## ordered Sc0.4Al0.2Ga0.4N (space group R3m)
DFT-LDA results
volume: 9.7 Å³/atom

## BiSbSTe2, nanosheet
DFT (PBEsol) results
lowest optical phonon at the zone centre (negative if imaginary): 41.17 cm⁻¹

## InGa5N6 (space group P31m), (10-10) in-plane biaxial strain of +1%
DFT (PBEsol) results
lattice constant c: 5.317 Å
density: 6.244 g/cm³
mean distance to the nearest neighbour: 1.967 Å
shortest distance from Ga to its first shell of neighbours: 1.931 Å
longest distance from Ga to its first shell of neighbours: 1.985 Å
strain normal to the (10-10) plane: -0.652 %

## NiCoPt2 (space group Cmmm), +2% biaxial strain parallel to (010), zero out-of-plane strain
DFT (PBEsol) results
mean distance to the nearest neighbour: 2.641 Å
shortest distance from Ni to its first shell of neighbours: 2.641 Å
longest distance from Ni to its first shell of neighbours: 2.726 Å

## HfSiC2 (space group P6_3mc)
DFT (PBE) results
mean electron mass: 0.33 m_e

## GaBP2 (space group P-4m2), -3% biaxial strain in the (001) plane
DFT (PBEsol) results
volume: 14.8 Å³/atom

## Ge6Si5C (space group P3m1)
DFT (PBE) results
computed band gap: 0.00 eV

## cubic SrRuO3 (space group Pm-3m)
DFT (PBE) results
density of states within about 0.2 eV of the Fermi level: 0.503 states/eV per atom
spin polarisation near the Fermi level: 1.36 %
largest spin moment on one atom: 1.174 μB
energy relative to the I4/mcm structure: 27.06 meV/atom
observed: SrRuO3 (perovskite, Pnma): ordered moment = 1.4 μB (for Ru, neutron diffraction)

## Rh3Si2 (space group P-3m1), (0001) in-plane biaxial strain of +2%
DFT (PBEsol) results
volume: 13.9 Å³/atom

## CrOBr, sheet, +3% biaxial strain in its plane
optB86b-vdW results
mean electron mass: 0.88 m_e

## Hf3Ti2NbN6 (space group Amm2)
optB88-vdW results
volume: 11.0 Å³/atom

## CsPbCl3 (space group I4/mcm)
PBE0 results
computed smallest direct gap: 3.590 eV

## ordered Hf0.5Zr0.5TaS4 (space group P2/m), under uniaxial strain of -1% in the [010] direction
PBE+D3(BJ) results
longest distance from S to its first shell of neighbours: 2.551 Å
mean transverse strain: 0.157 %

## GeSb2Te4 (space group R-3m)
DFT (PBEsol) results
remark: doubtful
density of states within about 0.2 eV of the Fermi level: 0.326 states/eV per atom

## ordered AlP0.5As0.5 (space group R3m), under uniaxial strain of +1.5% in the [0001] direction
DFT (PBE) results
hole mass (harmonic mean over directions): 0.274 m_e
energy relative to the unstrained cell: 1.902 meV/atom
uniaxial stress, positive in tension: 1.935 GPa

## BaPb2Sn3O9 (space group P4/mmm), under uniaxial strain of +1.5% in the [110] direction
r2SCAN+rVV10 results
mean electron mass: 0.25 m_e

## Ba2HfPbO6 (space group P4/mmm)
DFT (PBE) results
energy of formation: -2.48 eV/atom

## BN, nanosheet, -2.4% uniaxial strain along the shortest lattice vector
PET-MAD-S 1.6 (machine-learned potential) results
energy relative to the unstrained cell: 12.49 meV/atom
uniaxial stress, positive in tension: -6.372 N/m

## Sb2SeTe2, sheet, +0.5% uniaxial strain along a shortest lattice vector
PBE+D3(BJ)+SOC results
remark: doubtful
ionization energy: 5.35 eV

## VReS2Te2 (space group P-6m2), (0001) in-plane biaxial strain of +2%
PBE+D3(BJ) results
strain normal to the (0001) plane: -1.067 %

## La5Sb3 (space group P6_3/mcm)
DFT (PBE) results
remark: without LO-TO splitting
top optical phonon: 142 cm-1

## MgCdSiGeO6 (space group R3), +2.25% biaxial strain in the (0001) plane, other dimensions held
HSE06@PBE results
computed smallest direct gap: 4.088 eV

## SnSi5C6 (space group P3m1)
DFT (PBEsol) results
lattice constant a: 3.159 Å
lattice constant c: 15.58 Å
density: 4.083 g/cm³
mean distance to the nearest neighbour: 1.899 Å
shortest distance from C to its first shell of neighbours: 1.843 Å
longest distance from C to its first shell of neighbours: 2.047 Å

## ordered Na0.5Li0.5TaO3 (space group Pmm2)
DFT (PBEsol) results
density: 6.566 g/cm³
mean distance to the nearest neighbour: 2.006 Å
lattice constant a: 3.938 Å
lattice constant b: 7.893 Å
lattice constant c: 3.969 Å
mean distance from the Na site to its 12 nearest neighbours: 2.794 Å